DFT results

| Formula | System | Theory | Remark | ¹¹⁵In quadrupole coupling C_Q (eQV_zz/h) [MHz] |
|---|---|---|---|---|
| amorphous In-Ga oxide (In:Ga = 3:1) | In atom (bonded to 5 O; 3.08 Å from the defect) at interstitial H (charge -1; as a hydroxyl; nearest metals In at 2.5 Å, Ga at 2.7 Å, In at 2.8 Å, In at 2.8 Å and In at 3.1 Å) | LAK on r2SCAN geometries | such values missed their lab check, which had only other elements; a learned potential made the glass; metals trap two of the electrons, and in HSE06 such forms are almost never as stable as charge +1; the sign means little, as η is near 1 | 168 |